First-principles data

[r2SCAN] LuP3O9 (space group Cc): electrons per atom (filled shells, Lu 5d) = 1.1, band centre from the valence band top (filled shells, Lu 5d) = -3.42 eV, electrons per atom (filled shells, Lu 4f) = 14, band centre from the valence band top (filled shells, Lu 4f) = -1.11 eV, electrons per atom (filled shells, P 3p) = 1.1, band centre from the valence band top (filled shells, P 3p) = -5.70 eV
[r2SCAN] Ba2Pd5Sn4 (space group Fmmm), 119Sn Mössbauer spectrum: isomer shift against CaSnO3 or SnO2 (Sn) = 1.90 mm/s, quadrupole splitting (Sn) = 1.03 mm/s, field gradient Vzz (Sn) = -11.5 ×10²¹ V/m², field gradient's asymmetry (Sn) = 0.71